Calculated properties

Compound, Case, Functional, Remark, Result
reaction of H2SO4 with Ge(OH)3–OSiH3 (model compound for oxidized SiGe) that cleaves the Ge–O linkage in aqueous solution, "3 more waters included explicitly, 1 mol dm⁻³ etchant with its components already associated, proceeds associatively", r2SCAN-D4/SMD//B3LYP-D4, this method missed its lab check, Gibbs free energy of activation ΔG‡ at 25 °C for the greatest climb from the reactants or any previously reached minimum 38.5 kJ mol⁻¹; log10 of the Eyring rate constant per bond (s⁻¹) at 25 °C and 1 M preassociated etchant 6.0
aqueous cleavage of the Hf-N bond of Hf(NH2)3-NHHf(NH2)3 (a cluster model of a nitrogen-rich nitride of Hf) by H3PO4, "microsolvated by 3 extra waters, 1 mol/L etchant, metal binds the entering ligand first", r2SCAN-D4/SMD//B3LYP-D4, "this method missed its lab check; another path, with a much lower barrier, may be taken instead; the metal has fewer neighbors than in many solids, so may react far more easily than its film; the metal may hold too few waters; ωB97M-V's barriers on metals are below measured ones; forms with a further bridge, which can be much lower, were left out", Gibbs free energy of activation ΔG‡ at 25 °C for the greatest climb from the reactants or any previously reached minimum 74.8 kJ mol⁻¹; log10 of the Eyring rate constant per bond (s⁻¹) at 25 °C and 1 M etchant -0.3
the aqueous cleavage of the Si-O bond of Si(OH)F2-OH by OH⁻, "3 further explicit waters, etchant at 1 mol/L, an alternative to the lowest path found, associative path", ωB97M-V/C-PCM//B3LYP-D4, this method missed its lab check, Gibbs free energy of activation ΔG‡ at 25 °C for the greatest climb from the reactants or any previously reached minimum 73.0 kJ mol⁻¹
HF-promoted aqueous-phase hydrolysis of the Si-O linkage in the Si(OH)2F-OSi(OH)3 cluster representing SiO2, "3 additional explicit water molecules, 1 M etchant, associative pathway, not the lowest path found", LC-ωPBE-D3(BJ)/SMD//B3LYP-D4, this method missed its lab check, Gibbs free energy of activation ΔG‡ at 25 °C for the greatest climb from the reactants or any previously reached minimum 83.3 kJ mol⁻¹
aqueous reaction of NH3 with Si(NHSiH3)2(OH)–NHSiH3 (a molecular model of silicon nitride) to cleave the Si–N linkage, "3 additional explicit water molecules, 1 M etchant, associative pathway, not the lowest path found", ωB97M-V/C-PCM//B3LYP-D4, this method missed its lab check; ωB97M-V's Si-N barriers are far below those from measured etch rates, Gibbs free energy of activation ΔG‡ at 25 °C for the greatest climb from the reactants or any previously reached minimum 109.7 kJ mol⁻¹
Al–N bond cleavage in [Al(OH)3–NH2]⁻ (a cluster model of AlN in alkaline solution) by aqueous HF2⁻, "microsolvated by 3 extra waters, 1 mol/L etchant, metal binds the entering ligand first", DLPNO-CCSD(T)/CBS//B3LYP-D4 plus ωB97M-V/SMD solvation, "this method missed its lab check; continuum solvation is poor at so high a charge; the metal has fewer neighbors than in many solids, so may react far more easily than its film; the metal may hold too few waters; ωB97M-V's barriers on metals are below measured ones", Gibbs free energy of activation ΔG‡ at 25 °C for the greatest climb from the reactants or any previously reached minimum 14.7 kJ mol⁻¹; log10 of the Eyring rate constant per bond (s⁻¹) at 25 °C and 1 M etchant 10.2
"the aqueous cleavage of the Zn-O bond of Zn(OH)(H2O)2-OSn(OH)3 (a cluster model of an oxide of In, Ga, Zn or Sn, such as IGZO or ITO) by oxalic acid", "3 further explicit waters, etchant at 1 mol/L, a path on which the metal first binds the new group", r2SCAN-D4/SMD//B3LYP-D4, "this method missed its lab check; the vibrations don't confirm a saddle; the metal has fewer neighbors than in many solids, so may react far more easily than its film; the metal may hold too few waters; ωB97M-V's barriers on metals are below measured ones; forms with a further bridge, which can be much lower, were left out", Gibbs free energy of activation ΔG‡ at 25 °C for the greatest climb from the reactants or any previously reached minimum 47.8 kJ mol⁻¹; log10 of the Eyring rate constant per bond (s⁻¹) at 25 °C and 1 M etchant 4.4
H3O⁺-assisted hydrolytic B–F bond scission in aqueous [BF3–F]⁻, "3 additional explicit water molecules, 1 M etchant, direct pathway without adduct formation", ωB97M-V/C-PCM//B3LYP-D4, this method missed its lab check, Gibbs free energy of activation ΔG‡ at 25 °C for the greatest climb from the reactants or any previously reached minimum 107.2 kJ mol⁻¹; log10 of the Eyring rate constant per bond (s⁻¹) at 25 °C and 1 M etchant -6.0
reaction of NH3 with Ge(OH)3–OSiH3 (model compound for oxidized SiGe) that cleaves the Ge–O linkage in aqueous solution, "3 additional explicit water molecules, 1 M etchant, associative mechanism", LC-ωPBE-D3(BJ)/SMD//B3LYP-D4, this method missed its lab check, Gibbs free energy of activation ΔG‡ at 25 °C for the greatest climb from the reactants or any previously reached minimum 69.8 kJ mol⁻¹; log10 of the Eyring rate constant per bond (s⁻¹) at 25 °C and 1 M etchant 0.6
aqueous-phase H2SO5 oxidation of the Si(SiH3)F2-SiH3 cluster model of Si at its Si-Si bond, "extra explicit H2O: 3, etchant: 1 M and preassociated, oxidation: multistep", ωB97M-V/C-PCM//B3LYP-D4, this method missed its lab check, Gibbs free energy of activation ΔG‡ at 25 °C for the greatest climb from the reactants or any previously reached minimum 95.3 kJ mol⁻¹; log10 of the Eyring rate constant per bond (s⁻¹) at 25 °C and 1 M preassociated etchant -3.9
the aqueous cleavage of the Si-N bond of Si(OH)3-NHSiF3 (a cluster model of silicon nitride) by HF with H3O⁺, "3 further explicit waters, etchant at 1 mol/L, its parts already together, an alternative to the lowest path found, associative path", ωB97M-V/SMD//B3LYP-D4, this method missed its lab check; ωB97M-V's Si-N barriers are far below those from measured etch rates, Gibbs free energy of activation ΔG‡ at 25 °C for the greatest climb from the reactants or any previously reached minimum 58.2 kJ mol⁻¹
HF-mediated Ge–Si bond scission in the SiGe model cluster Ge(SiH3)(OH)2-SiH3 in water, "with 3 extra explicit water molecules and 1 M etchant, via a direct route with no adduct, other than the lowest route identified", r2SCAN-D4/SMD//B3LYP-D4, this method missed its lab check; ωB97M-V's barriers for Ge and SiGe are far above those from measured etch rates, Gibbs free energy of activation ΔG‡ at 25 °C for the greatest climb from the reactants or any previously reached minimum 142.6 kJ mol⁻¹
aqueous cleavage of the Si-F bond of Si(SiH3)3-F (a cluster model of silicon after a halogen's etch) by water (helped by F⁻), "3 additional explicit water molecules, 1 M etchant, associative mechanism", ωB97M-V/C-PCM//B3LYP-D4, this method missed its lab check, Gibbs free energy of activation ΔG‡ at 25 °C for the greatest climb from the reactants or any previously reached minimum (whether or not on the path) 48.3 kJ mol⁻¹; log10 of the Eyring rate constant per bond (s⁻¹) at 25 °C and 1 M etchant 4.3
aqueous-phase H2O2 oxidation of the Si(SiH3)2(OH)-SiH3 cluster model of Si at its Si-Si bond, "extra explicit H2O: 3, etchant: 1 mol/L, reaction type: multistep oxidation", ωB97M-V/SMD//B3LYP-D4, this method missed its lab check, "Gibbs free energy of activation ΔG‡ at 25 °C for the greatest climb from the reactants or any previously reached minimum 103.2 kJ mol⁻¹; log10 of the Eyring rate constant per bond (s⁻¹) at 25 °C and 1 M etchant -5.3; common logarithm of the per-bond second-order rate constant k_2 in L mol⁻¹ s⁻¹ (Eyring theory, 25 °C, infinite dilution) -5.3"
aqueous-phase silicon–oxygen bond cleavage by HF2⁻ in hydrogen silsesquioxane modeled as the SiH(OH)2–OSiH3 cluster, "3 additional explicit water molecules, 1 M etchant, associative mechanism", LC-ωPBE-D3(BJ)/SMD//B3LYP-D4, this method missed its lab check, Gibbs free energy of activation ΔG‡ at 25 °C for the greatest climb from the reactants or any previously reached minimum 45.1 kJ mol⁻¹; log10 of the Eyring rate constant per bond (s⁻¹) at 25 °C and 1 M etchant 4.9
HF-mediated Ga–Sb bond scission in the GaSb model cluster Ga(OH)2(H2O)-SbH2 in water, "microsolvated by 3 extra waters, 1 mol/L etchant, metal binds the entering ligand first", ωB97M-V/SMD//B3LYP-D4, "this method missed its lab check; the metal has fewer neighbors than in many solids, so may react far more easily than its film; the metal may hold too few waters; ωB97M-V's barriers on metals are below measured ones", Gibbs free energy of activation ΔG‡ at 25 °C for the greatest climb from the reactants or any previously reached minimum 108.8 kJ mol⁻¹; log10 of the Eyring rate constant per bond (s⁻¹) at 25 °C and 1 M etchant -6.3